Computed values

K2MgGeS4 in I-42m by DFT-r2SCAN => V/N 24 A^3/atom
MgGa2SnAs4 in I-42m by SevenNet-l3i5+D3(BJ) (machine-learned potential) => V/N 25 A^3/atom
Ru2PtCoAl4 in P4/mmm by PET-OMat-S (machine-learned potential) => V/N 13 A^3/atom
Al3PAs2 in C2/m by DFT (LDA) => V/N 17 A^3/atom